Simulation summary

crystal	symmetry	system	theory	remark	initial-state shift in In 3d core-electron binding energy (ΔCEBE) from its perfect-crystal value, for a single atom 1.9 Å from the defect center [eV]	initial-state contribution to the In 3d XPS binding-energy shift from the pristine crystal, averaged over 2 atoms 3.0 Å from the defect centre [eV]	initial-state contribution to the P 2p XPS binding-energy shift from the pristine crystal, averaged over 2 atoms 3.5 Å from the defect centre [eV]	initial-state contribution to the P 2p XPS binding-energy shift from the pristine crystal, averaged over 2 atoms 3.6 Å from the defect centre [eV]	initial-state contribution to the In 3d XPS binding-energy shift from the pristine crystal, averaged over 2 atoms 3.9 Å from the defect centre [eV]	initial-state shift in In 3d core-electron binding energy (ΔCEBE) from its perfect-crystal value, for a single atom 4.0 Å from the defect center [eV]
zinc-blende InP	F-43m	C on P's site next to C on P's site, charge +2	r²SCAN	such values missed their lab check, which had only other elements; one k-point can split like atoms by about 0.3 eV	0.93	1.09	0.35	0.73	1.08	0.71